Simulation summary

| formula | symmetry | system | observed | theory | remark | surface energy γ [J/m^2] |
|---|---|---|---|---|---|---|
| K5Ba2Sb3 | I4/mmm | (100) facet, 5.8 Å thick layer | - | PET-MAD-S 1.6 (machine-learned potential) | - | 0.27 |
| Ta2VCN2 | Amm2 | (010) facet, 17.8 Å thick layer | - | MACE-MPA-0 (machine-learned potential) | - | 2.69 |
| 15R-ZnS | - | (11-20) facet, 7.7 Å thick layer | - | MACE-MPA-0+D3(BJ) (machine-learned potential) | - | 0.68 |
| FeSi-type RuSi | P213 | (001) surface, 11.7 Å film | - | PBE+D2 | doubtful: it includes the strain energy of another functional's geometry | 2.76 |
| GaInAsBi | R3m | (11-20) facet, 6.7 Å thick layer | - | PET-MAD-S 1.6 (machine-learned potential) | - | 0.49 |
| CoNiSi4 | R-3m | (11-20) facet, 7.5 Å thick layer | - | DFT (LDA) | doubtful: it includes the strain energy of another functional's geometry | 1.87 |
| α-MoSi2 | - | (001) facet, 15.6 Å thick layer | - | DFT-PBEsol | - | 2.62 |
| CdHgZn2S4 | P3m1 | (11-20) facet, 3.9 Å thick layer | - | PET-OMAD-S (machine-learned potential) | - | 0.28 |
| Cu4TiS4 | I-42m | (001) facet, 10.7 Å thick layer | - | DFT-PBE | - | 0.26 |
| GaAlN2 | P3m1 | (11-20) facet, 4.7 Å thick layer | - | DFT-PBEsol | - | 2.22 |
| AuNiPdSn | P3m1 | (11-20) facet, 4.0 Å thick layer | - | SevenNet-0 (machine-learned potential) | - | 0.97 |
| ScAlN2 | R-3m | (11-20) facet, 7.6 Å thick layer | - | WC | doubtful: it includes the strain energy of another functional's geometry | 3.10 |
| hexagonal antiperovskite NaBa3N | - | (11-20) facet, 8.3 Å thick layer | - | r2SCAN+D3(BJ) | doubtful: it includes the strain energy of another functional's geometry | 0.35 |
| rock-salt SnTe | Fm-3m | (110) facet, 13.6 Å thick layer | - | PET-MAD-S 1.6 (machine-learned potential) | - | 0.24 |
| Cu | Fm-3m | (110) surface, 6.3 Å film | Cu (Fm-3m): mean surface energy = 1.67 J/m² (solid-vapour, used for boundary data at 1065 C) | DFT-PBE | doubtful: it includes the strain energy of another functional's geometry | 1.51 |
| tetragonal Heusler FeRh2Sb | - | (100) facet, 4.0 Å thick layer | - | DFT-PBE | - | 1.46 |
| In2AsSb | P3m1 | (11-20) facet, 8.9 Å thick layer | - | PET-OMat-S+D3(BJ) (machine-learned potential) | - | 0.50 |
| scheelite SrWO4 | I41/a | (001) facet, 11.8 Å thick layer | - | optB86b-vdW | doubtful: it includes the strain energy of another functional's geometry | 0.65 |
| monoclinic Li2ZrO3 | - | (010) facet, 4.5 Å thick layer | - | SevenNet-0 (machine-learned potential) | - | 2.40 |
| In2WO6 | P42/mnm | (001) facet, 4.8 Å thick layer | - | PET-OMat-S (machine-learned potential) | - | 1.32 |
| In2GaAl2P5 | R3m | (11-20) facet, 8.0 Å thick layer | - | DFT-PBEsol | - | 0.78 |
| TaNbN2 | P-6m2 | (11-20) surface, 8.8 Å film | - | DFT-PBE | doubtful: it includes the strain energy of another functional's geometry | 3.18 |
| ZnGePAs | R3m | (11-20) facet, 8.0 Å thick layer | - | optB86b-vdW | doubtful: it includes the strain energy of another functional's geometry | 0.65 |
| Sn3SSe2 | P-3m1 | (10-10) facet, 14.4 Å thick layer | - | DFT-PBEsol | - | 0.38 |
| rock-salt NaBr | Fm-3m | (110) facet, 6.4 Å thick layer | NaBr (Fm-3m): surface energy = 0.178 J/m² ((001) face, extrapolated to 0 K, cleavage or contact angle) | PET-MAD-S 1.6 (machine-learned potential) | - | 0.35 |
| γ-LiAlO2 | - | (001) facet, 4.7 Å thick layer | - | DFT-PBE | doubtful: it includes the strain energy of another functional's geometry | 1.61 |
| WGeSi | C2/m | (100) facet, 8.0 Å thick layer | - | DFT-r2SCAN | doubtful: it includes the strain energy of another functional's geometry | 2.03 |
| Sn3Ge2 | P4/mbm | (100) facet, 12.0 Å thick layer | - | DFT-PBEsol | doubtful: it includes the strain energy of another functional's geometry | 0.46 |
| CoAl4 | R-3m | (10-11) surface, 9.8 Å film | - | PW91 | doubtful: it includes the strain energy of another functional's geometry | 1.13 |
| InNbO4 | P2/c | (001) surface, 5.1 Å film | - | DFT-PBEsol | - | 1.16 |
| wurtzite InN | P63mc | (10-10) facet, 6.2 Å thick layer | - | MACE-MPA-0 (machine-learned potential) | - | 1.18 |
| wurtzite GaAs | P63mc | (10-10) facet, 13.8 Å thick layer | GaAs (zinc-blende, F-43m): surface energy = 0.86 J/m² ((110) face) | DFT-PBE | doubtful: it includes the strain energy of another functional's geometry | 0.47 |